According to r2SCAN meta-GGA, Ba2InSn8 intermetallic (P-1) has a volume per atom of 31.9 A^3/atom.